DFT results

r2SCAN gives neutral interstitial silicon in CuPt3Sc2Si4 (P-4m2) (calculated in a cell of 40 atoms) a largest shift of a host atom of 1.818 Å. r2SCAN gives a neutral N interstitial in VNi2Al3 (P4/mmm) (24-atom cell) a largest shift of a host atom of 0.073 Å.